Simulation summary

Crystal; Symmetry; Theory; Remark; Formation energy [eV atom⁻¹]
HfTa3Si2Ge2; Pm; optB86b-vdW; -; -0.31
SnSrTi2O6; No. 123; MACE-MPA-0+D3(BJ) (machine-learned potential); -; -2.90
BaSrZrSnO6; No. 129; GGA-PBEsol; -; -2.87
GeReS2Se2; No. 156; PET-OMat-S (machine-learned potential); doubtful: it includes the strain energy of another functional's geometry; -0.08
Bi5SbAs6; Cm; PET-OMAD-S (machine-learned potential); -; 0.02
Ni2HgSi; P4/mmm; PET-OMat-S (machine-learned potential); -; -0.18
Ba2ScSbO6; No. 123; GGA-PBEsol; -; -2.70
Ge3Hf3N8; No. 174; GGA-PBEsol; doubtful: it includes the strain energy of another functional's geometry; -0.93
In3Ga2P4As; No. 160; GGA-PBE; -; -0.27
BiVTe4; No. 187; PET-OMat-S (machine-learned potential); doubtful: it includes the strain energy of another functional's geometry; -0.05
CoZn5O6; No. 156; GGA-PBE; -; -1.33
SiWN2; P3m1; PET-OMat-S (machine-learned potential); -; -0.60